First-principles data

| formula | case | functional | remark | result |
|---|---|---|---|---|
| amorphous InZnO_x (In/Zn = 5/1) | In atom (with a share of the trapped electrons; neighbours O at 2.11, 2.17, 2.17 and 2.62 Å; nearest metal In at 2.78 Å; 3.29 Å from the defect) at interstitial H (charge -1; as a hydroxyl; nearest metals In at 2.7 Å, In at 2.7 Å, In at 2.9 Å, In at 3.3 Å and In at 3.3 Å) | r2SCAN ΔSCF | not checked against measurements; a learned potential made the glass; metals trap two of the electrons, and in HSE06 such forms are almost never as stable as charge +1; includes a lasting rearrangement of the glass; without the cell's charged background, about 0.2 eV higher per unit of positive charge | In 3d XPS binding energy shift vs. the mean over In atoms in the defect-free film -0.33 eV |
| freestanding (10-10)-oriented film of wurtzite ZnO (P63mc, 6 cation layers thick) | 1 Mg_Zn in a bare 2×1 cell of 34 Å², dopants in the first subsurface cation layer | r2SCAN on r2SCAN+rVV10 geometries | the same calculation in r2SCAN+rVV10 missed its lab check | magnesium segregation energy relative to the mid-slab position, negative values favorable 0.007 eV per Mg |
| bare rutile SnO2(110) | ordered monolayer of the phosphonic acid C11H26NO3P (R-PO(OH)2 → RPO3H* + H*, R = 11-aminoundecyl, H* on a surface anion), 3.11 molecules per nm², 2 per cell | rev-vdW-DF2 | not checked against measurements; sensitive to the slab's thickness; a proton has passed between the heads, so the equation gives their average form | reaction energy per molecule relative to the uncoated surface and gas-phase molecules (negative = favorable) -4.19 eV; ΔE_rxn per unit area (vs uncoated surface + gas, negative if exothermic) -13.0 eV/nm² |
| HfO₂ on Si(110) with an interfacial SiO₂ layer | O vacancy (charge +2; 0.6 Å into the amorphous SiO2 from the SiO2/HfO2 interface nearest the channel's upper face; nearest its centre are O at 1.7 Å, Hf at 2.3 Å and O at 2.5 Å) in a stack | PBEsol on HSE06 geometries | atoms' shifts narrowly missed their lab check; one small model of the interface; includes a wider rearrangement of the stack | defect-induced initial-state Si 2p CLS of a single atom at 2.8 Å from the centre of the defect 0.99 eV; defect-induced initial-state O 1s CLS of a single atom at 2.8 Å from the centre of the defect 0.46 eV; defect-induced initial-state Si 2p CLS of a single atom at 3.1 Å from the centre of the defect 0.49 eV; defect-induced initial-state O 1s binding-energy shift for one atom 3.2 Å from the defect center (3rd highest value among 3 site types at that distance) 0.25 eV; defect-induced chemical shift of the oxygen 1s binding energy (initial state, one atom, 2nd highest value among 3 environments at 3.2 Å from the defect centre) 0.50 eV; defect-induced ΔEB(O 1s) (initial state, one atom 3.2 Å from the defect center, highest of 3 distinct values there) 0.74 eV |
| H diffusion along the coincidence interface of Ru(0001) with Ti(0001) | CSL-type match of 16:13 surface cells, in-plane rotation 13.9°, Ti strain 2.2% and 2.2% | RPBE | the same calculation in r2SCAN missed its lab check; an idealized interface; the defect probably lies lower away from the interface | energy difference between interstitial H and the most stable state of H there 0.00 eV |
| Si–O scission by 2 HF(aq) in the Si(OH)F₂-OSi(OH)₃ cluster representing SiO₂ | associative route in 1 M pre-associated etchant with 3 extra explicit solvent waters | ωB97M-V/SMD//B3LYP-D4 | this method missed its lab check; the change with temperature is unreliable | free energy of activation ΔG_act (80 °C, max. rise from reactants or any prior minimum) 45.1 kJ mol⁻¹; log10 of the reaction rate per bond in 1/s from the Eyring equation at 80 °C with the preassociated etchant complex at 1 M 6.2 |
| F on O's site in amorphous Ga-Zn oxide (Ga:Zn = 1:2) | at an O site originally bonded to Ga at 1.77 Å, Zn at 1.90 Å, Zn at 1.96 Å | r2SCAN | a learned potential made the glass; not checked against measurements; one site in one model | Fermi level, counted upwards from the conduction band minimum, at which the ion takes two electrons and parts into a neutral O vacancy and a distant ion (charge +1) 0.20 eV |
| (2×1)-reconstructed Si(100) surface with each dimer atom capped by a single Br | etch step (*Si)2(*SiBr)SiBr + H2O(g) → (*Si)2(*SiBr)Si(OH) + HBr(g) (H2O replacing Br), supercell cross-section 1.18 nm² | HSE06-D3(BJ)//r2SCAN+rVV10 with a CCSD(T) cluster correction | r2SCAN+rVV10 missed its lab check on barriers; a higher saddle may lie on the way; the saddle covers only a later part of the step; the saddle covers only part of the step; the saddle may be that of another motion | energy barrier for the back reaction from the adsorbed product complex 0.71 eV |